Simulation summary

the reaction CH3CN* → CH2CN* + H* on Mo(110) / r²SCAN+rVV10//rev-vdW-DF2 (remark: the same calculation in rev-vdW-DF2 missed its lab check) / barrier height from the adsorbed reactant to the transition state 0.96 eV / saddle-point energy with respect to the gaseous reactant -2.53 eV
dissociation of adsorbed CH3CH(CH3)OH into adsorbed CH3CH(CH3)O and H on Ru(0001) / r²SCAN+rVV10//rev-vdW-DF2 (remark: the same calculation in rev-vdW-DF2 missed its lab check) / barrier height from the adsorbed reactant to the transition state 0.75 eV / saddle-point energy with respect to the gaseous reactant -0.36 eV
dissociation of adsorbed COH into adsorbed CO and H on Rh(211) / optB88-vdW//rev-vdW-DF2 (remark: the same calculation in rev-vdW-DF2 missed its lab check) / barrier height from the adsorbed reactant to the transition state 0.30 eV
the reaction CH3NH* → CH3* + NH* on Al-terminated Al3Ti(110) / optB88-vdW//rev-vdW-DF2 (remark: the same calculation in rev-vdW-DF2 missed its lab check) / barrier height from the adsorbed reactant to the transition state 1.72 eV
TiF_ads → Ti_ads + F_ads step on Si-terminated TiSi2(111) with the C54 structure / RPBE//rev-vdW-DF2 / barrier height from the adsorbed reactant to the transition state 1.03 eV
SiHCl2* → SiCl2* + H* on the Mo/Si-terminated (110) surface of tetragonal MoSi2 / optB88-vdW//rev-vdW-DF2 (remark: the same calculation in rev-vdW-DF2 missed its lab check) / barrier height from the adsorbed reactant to the transition state 0.47 eV
decomposition of adsorbed AlH(N(CH3)3) to adsorbed Al(N(CH3)3) and an adsorbed hydrogen atom on the Al/Ni-terminated (110) surface of NiAl / optB88-vdW//rev-vdW-DF2 (remark: the same calculation in rev-vdW-DF2 missed its lab check) / barrier height from the adsorbed reactant to the transition state 0.31 eV